DFT results

According to r2SCAN with a full core hole, an O atom (of a hydroxyl; neighbours Ga at 1.87 Å (which has 4 O), In at 2.18 Å (6 O); H at 1.028 Å; 1.03 Å from the defect) at interstitial H (charge +1; as a hydroxyl; nearest metals Ga at 2.3 Å, Zn at 2.5 Å, Ga at 2.7 Å, In at 2.7 Å and Ga at 3.0 Å) in a-InGaZnO (In:Ga:Zn = 3:2:1) (smeared by 1 eV, energy axis anchored to the peak position measured for ZnO) (remark: not checked against measurements; a learned potential made the glass) has an oxygen K-edge photoabsorption cross section at peak 1 of 2 of 0.82 Mb and a σ_abs at O K-edge peak 2 of 2 of 1.58 Mb.

According to HSE06 + transition-state theory with r2SCAN prefactors, interstitial hydrogen in amorphous indium gallium zinc oxide (In:Ga:Zn = 10:1:1) (model 7 (177 atoms/cell)) (remark: a learned potential made the glass; the activation energy is too high, to judge by measurements) has an Ea from an Arrhenius fit of the defect diffusivity over 100–400 °C, charge state +1 of 1.20 eV and a log D0 (base 10, D0 in cm²/s) from the Arrhenius relation D = D0 exp(-Ea/kT), q = +1, 100 to 400 °C of -0.7.

At the rev-vdW-DF2 level, the loss of one H atom from adsorbed CHC(CF3)O to the Rh(100) surface, leaving CC(CF3)O* and H* (remark: this method missed its lab check) shows an activation barrier relative to the adsorbed reactant of 0.87 eV.

According to DFT-HSE06, a Sb-vacancy complex in silicon (ground-state configuration in each charge state) (remark: the spin is unsure) has a relaxation volume for q = +1, EF at the VBM of -6.2 Å3, a charge-state +1 relaxation volume, Fermi level pinned to the conduction band edge of -9.1 Å3, a biaxial strain coefficient of the defect formation energy ((001) plane, tensile positive), lowest value over all orientations, charge state +1, Fermi energy at the valence-band edge of -29 meV/%, a maximum dE_f/dε over defect orientations for biaxial tensile strain in the (001) plane, q = +1, EF at the VBM of 201 meV/%, a dE_f/dε for uniaxial stress ∥ [110] (ε > 0 in tension, q = +1, EF = E_VBM, min. over orientations) of -39 meV/% and a strain coefficient of the formation energy (tension positive) for uniaxial loading along [110] with free lateral relaxation, most positive over orientations, charge +1, Fermi level at EV of 150 meV/%.

At the PBEsol ΔSCF on r2SCAN+rVV10 geometries level, an N atom (in C4H12N2Si; bonded to 2 C and Si; N-C 1.38 to 1.45 Å, N-Si 1.75 Å) of the adsorbed product of the step N-SiH(NMe2)2* + H → N-SiH(NMe2)(NMeCH2)* + H2 (earlier: SiH(NMe2)3 binds at N-H and loses NMe2 as HNMe2) on Si3N4(0001) (β phase, NH2: 6.0 nm⁻², NH: 6.0 nm⁻²) (adsorbed at an areal density of 0.67/nm²) (remark: its lab check passed, but had no case like this; the product may have lower forms) shows a BE(N 1s) relative to E_vac of the surface prior to adsorption (single-line experimental calibration) of 403.22 eV and a N 1s CLS relative to the substrate component of 2.67 eV.

At the r2SCAN+rVV10//rev-vdW-DF2 level, the loss of one O atom from adsorbed N2O to the Pt(111) surface, leaving N2* and O* (remark: not checked against measurements) shows a reaction energy with each species adsorbed separately of -2.05 eV.

At the r2SCAN+rVV10 level, the ligand transfer F* + SiHCl3 → Cl* + SiHFCl2, which hands Cl to a top Zn atom (originally bonded to 4 F and 1 O) on fluorinated ZnO(10-10) in the wurtzite structure, 11.9×10¹⁴ F/cm² (periodic surface cell, 1.34 nm² in area) (remark: the saddle covers only a later part of the step; the surface is metastable, as it has a lower form) shows a change in zero-point energy from the adsorbed state to the transition state of 0.04 eV and a ΔZPE of the transition state relative to the separated reactants of 0.05 eV.

At the r2SCAN+rVV10 level, the reaction Si-O + H2 → Si-H + H-O of one molecule with one Si-O bond in Si4O5N2 in the amorphous state (one Si–O–Si linkage of 94° picked for low TS energy, reacting bond 1.69 Å, with 3 N and 1 O on the attacked Si and 2 Si on the leaving O) (remark: barely checked against measurements; a learned potential made the glass; other bonds change too; probably about 0.2 eV too low, to judge by coupled cluster on molecules) shows an energy of the transition state with respect to the separated reactants (free molecule and glass) of 1.53 eV and a ΔE‡ relative to the molecule's lowest minimum beside the bond of 1.60 eV.

At the PBEsol with a finer k-mesh on r2SCAN+rVV10 geometries level, a metal-ferroelectric-metal stack of (111)-oriented Pca2_1 Hf0.5Zr0.5O2 and Rh(111) electrodes at zero bias (6 cation planes thick, ordered alloy, fcc Rh strained to fit the film, abrupt single-domain model, polarization counted from cubic fluorite, with 1/2 H added for each outermost cation at its top interface, polarized away from the top interface) (remark: not checked against measurements; includes any change in the interface's reconstruction) shows a change in total energy upon H addition to the stoichiometric interface, vs. H2 at 0 K, uncorrected of -0.33 eV per H added.

At the DFT (LDA) level, rock salt Al0.75Sc0.25N with As on 2.08% of the anion sites (unstressed, disorder represented by a single Al36Sc12N47As quasirandom cell) (remark: the same calculation in r2SCAN+rVV10 missed its lab check) shows a ΔE vs. wurtzite (B4) of 120.5 meV per formula unit.

At the B3LYP-D4/C-PCM level, the first intermediate in the aqueous cleavage of the Si-O bond of SiF3-OHf(OH)3 (a cluster model of a silicate of Hf) by H3PO4 (3 further explicit waters, etchant at 1 mol/L, associative path; at this point: adduct) shows a Si-O bond distance (bond to the leaving group) of 1.632 Å.

At the DFT-HSE06 level, V_O + H near the interface of a-La2O3 on a-SiO2 (depth in a-La2O3 = 6.1 Å, relative to interface 1) (remark: one site in one model; the passivant doesn't stay bonded at the defect; its depth differs with its charge) shows a net spin magnetic moment in charge state +2 of 1 μ_B, a shortest bond distance from the H atom, to a neighbouring O, charge state +2 of 0.974 Å, an IAO charge on the hydrogen atom (q = +2) of 0.35 e and a largest atomic Hirshfeld spin population, on La, charge state +2 of 0.25 μ_B.